{"compound": "clean TiN(100) surface", "system": "surface Ti atom (bonded to 5 N, and to N of the adsorbate; level with the adsorbate-free surface's top heavy atom; one of 3 alike) beside intact adsorbed Hf(NEtMe)4, coverage 0.56 per nm²", "method": "r2SCAN ΔSCF on r2SCAN+rVV10 geometries", "remark": "its lab check passed, but had no case like this; its calibration, in a metal, may not carry over", "E_B(Ti 2p3/2) (E_F = 0, calibrated to one experimental line) [eV]": 454.89}